Computed values

amorphous SnO2, one Kr atom, at one cell's bottleneck, centred 1.55 Å from the nearest atom of the undisturbed glass, closest contact Kr to O 2.51 Å by transition-state theory on r2SCAN+rVV10 (remark: not checked against measurements; a learned potential made the glass; bonds of the glass change; what the saddle joins is unconfirmed; one of the path's saddles is unconfirmed, so the barrier may be too low; a lower path may be missing; the top is approximate, as no saddle converged; uncertain by an order of magnitude or more; a real film may be far more permeable) => log₁₀[P/(mol m⁻¹ s⁻¹ Pa⁻¹)] (that cell, dilute gas, 25 °C) -126.7, log₁₀[P/(mol m⁻¹ s⁻¹ Pa⁻¹)] (that cell, dilute gas, 200 °C) -85.3, log₁₀[P/(mol m⁻¹ s⁻¹ Pa⁻¹)] (that cell, dilute gas, 400 °C) -64.3
a-Nb2O5, one Kr atom by transition-state theory on PBE0-D3(BJ) on r2SCAN+rVV10 geometries (remark: not checked against measurements; a learned potential made the glass; uncertain by an order of magnitude or more; a real film may be far more permeable; in some cells one of the path's saddles is unconfirmed, so the barrier may be too low, or the gas only turns or shifts at the saddle) => log10 permeability in mol/(m s Pa) at 25 °C (dilute-gas limit, median of 5 cells) -66.8, log10 permeability in mol/(m s Pa) at 200 °C (dilute-gas limit, median of 5 cells) -47.4, log10 permeability in mol/(m s Pa) at 400 °C (dilute-gas limit, median of 5 cells) -37.6